Simulation summary

C16H22N2O5 (P1)
functional: r2SCAN+rVV10 shifted to the HSE06 gap
photon energy at which the direct absorption coefficient reaches 1 μm⁻¹: 4.22 eV
calculated absorption onset relative to the band gap: 0.07 eV
photon energy at which the direct absorption coefficient reaches 10 μm⁻¹: 4.25 eV
589 nm absorption coefficient due to k-conserving transitions: 0.00 per μm
theoretical maximum power conversion efficiency of a 0.5 μm thick solar cell from direct absorption: 0.0 %

Fe5O3F7 (No. 5)
functional: r2SCAN+U shifted to the HSE06 gap
long-wavelength refractive index: 1.91
electronic dielectric constant: 3.63
optical constant n at 589 nm: 2.03
Δn(λ → ∞): 0.239
birefringence (λ = 589 nm): 0.344
photon energy at which the direct absorption coefficient reaches 1 μm⁻¹: 1.84 eV

CaTe2 (Pa-3)
functional: r2SCAN+rVV10
shortest Te–Te bond length: 2.77 Å
closest Ca–Te contact distance: 3.17 Å

CsPbTaO4 (No. 11)
functional: r2SCAN+rVV10
density-of-states mass of conduction electrons: 1.2 m_e
effective DOS Nc (T = 300 K): 3.4e+19 cm⁻³
splitting between the lowest and second-lowest conduction bands: 0.73 eV
hole mass: 1.8 m_e
mdh*: 2.3 m_e
effective density of states in the valence band at 300 K: 9e+19 cm⁻³

Cs2TlFeO4 (No. 82)
functional: DFT-HSE06
calculated smallest direct band-gap energy Eg,dir: 2.90 eV
calculated electronic band gap Eg with SOC included: 2.81 eV

C2H5ClN4 (No. 14)
functional: r2SCAN+rVV10
electron occupation of the 3p subshell per chlorine atom: 5.7
Cl 3p-band center vs. VBM (occupied states): -0.43 eV

ScMn3Ni8 (No. 156)
functional: DFT-r2SCAN
atomic volume: 12.4 A^3/atom

Ca2AlO4 (No. 139)
functional: DFT-HSE06
size of the largest magnetic moment inside any oxygen atomic sphere: 0.27 μB

Fr2RbPdF6 (I4/mmm)
functional: DFT-r2SCAN
electron effective mass in the ab plane: 43 m_e

Au8InGe2 (No. 12)
functional: DFT-r2SCAN
intensity reflection coefficient at 450 nm: 69 %
intensity reflection coefficient at 550 nm: 71 %
intensity reflection coefficient at 633 nm: 72 %
intensity reflection coefficient at 650 nm: 73 %

CsYVCl6 (No. 149)
functional: r2SCAN+U+rVV10
energy above the convex hull: 52 meV/atom
mass per unit volume: 2.73 g/cc

Mg3Pd (No. 63)
functional: DFT-r2SCAN
Im ε_inter at ħω = 0.5 eV: 74
Im ε_inter at ħω = 0.75 eV: 56
Im ε_inter at ħω = 1 eV: 31
Im ε_inter at ħω = 1.25 eV: 19
Im ε_inter at ħω = 1.5 eV: 20
Im ε_inter at ħω = 2 eV: 12

C8H14O10S2 (No. 4)
functional: r2SCAN+rVV10
energy above the convex hull: 223 meV/atom
cohesion energy: 4.41 eV per atom
mass per unit volume: 1.79 g/cc

RbMnBr2Cl (No. 166)
functional: DFT-HSE06
calculated band-gap energy: 4.64 eV

Hf4In2CP (No. 164)
functional: DFT-r2SCAN
lightness in the CIE L*a*b* color space: 76
a* coordinate in CIELAB color space: 1
b* (CIELAB color): 2
C*ab: 2

K2ScNpTe4 (P2/m)
functional: r2SCAN+rVV10 shifted to the HSE06 gap
index of refraction at 589 nm for light polarized perpendicular to the ab-plane: 2.63
index of refraction for a-polarized light (589 nm): 3.44
real part of the refractive index for E ∥ b at 589 nm: 3.73

KGdTe4 (No. 125)
functional: r2SCAN+rVV10
electron effective mass in the ab plane: 0.51 m_e
conduction-band effective mass along c: 9.0 m_e

Ag5Sc2Cl12 (No. 12)
functional: r2SCAN+rVV10
calculated band-gap energy: 0.00 eV

Li2MgRhO4 (No. 10)
functional: DFT-r2SCAN
volume-normalised absorption cross-section of a small spherical particle in water over 400–700 nm: 7.8 μm²/μm³
volume-normalised absorption cross-section of a small spherical particle in water over 700–1350 nm: 2.5 μm²/μm³

Ni5Zn2Sb (No. 139)
functional: DFT-r2SCAN
unscreened Drude plasma energy: 4.59 eV
smallest principal Drude plasma energy ħω_p: 4.32 eV
lowest volume plasmon energy Ep: 16.80 eV
−ε1/ε2 at 633 nm: 0.50
total solar absorptance of an opaque surface: 39 %
VLT (10 nm film): 32 %

TiSn(PO4)2 (No. 11)
functional: DFT-r2SCAN
shear modulus G: 25.8 GPa
Young's modulus of elasticity: 66.5 GPa
Poisson's ratio ν: 0.29
mass per unit volume: 3.67 g/cc
bulk modulus of elasticity: 43.0 GPa
universal anisotropy index A^U: 3.2

CaSnBi (No. 63)
functional: r2SCAN+rVV10
electron occupation of the 6p subshell per bismuth atom: 3.9
bismuth 6p band centre (filled states only, Fermi level at zero): -2.46 eV

Sr2Au3Ga4Al (No. 115)
functional: DFT-r2SCAN
Im ε_inter at ħω = 3 eV: 8.7
Im ε_inter at ħω = 5 eV: 5.6

YbCoH4 (Cmcm)
functional: DFT-HSE06
calculated band-gap energy: 0.00 eV

Rh2ZnIn2 (Immm)
functional: DFT-r2SCAN
closest Rh–Zn contact distance: 2.49 Å
closest Rh–In contact distance: 2.75 Å

ScMoGe (No. 129)
functional: DFT-r2SCAN
orbital-resolved DOS at EF for Sc 3d (eV⁻¹ per Sc atom): 1.19
orbital-resolved DOS at EF for Mo 4d (eV⁻¹ per Mo atom): 0.70
orbital-resolved DOS at EF for Ge 4s (eV⁻¹ per Ge atom): 0.021
orbital-resolved DOS at EF for Ge 4p (eV⁻¹ per Ge atom): 0.14

LaSc3Al8 (R3m)
functional: DFT-r2SCAN
average Bader charge of La: 0.99 e
average Bader charge of Sc: 1.37 e
average Bader charge of Al: -0.64 e

ScNi4Zn8 (I4/mmm)
functional: DFT-r2SCAN
closest Ni–Zn contact distance: 2.44 Å
closest Sc–Zn contact distance: 2.82 Å

Ca2CuAuSb2 (No. 6)
functional: DFT-r2SCAN
total DOS at the Fermi energy calculated with SOC: 0.03 per eV per atom

Cu4SnS4 (No. 62)
functional: DFT-r2SCAN
total DOS at the Fermi energy calculated with SOC: 0.006 per eV per atom

Zr2Ni2GaBi (No. 122)
functional: DFT-r2SCAN
density-of-states mass of conduction electrons: 1.2 m_e
effective DOS Nc (T = 300 K): 3.1e+19 cm⁻³
splitting between the lowest and second-lowest conduction bands: 0.00 eV
hole mass: 1.1 m_e
mdh*: 3.4 m_e
effective density of states in the valence band at 300 K: 1.6e+20 cm⁻³

NiCo5Te8 (F-43m)
functional: r2SCAN+SOC
magnetization due to electron spin: 0.06 T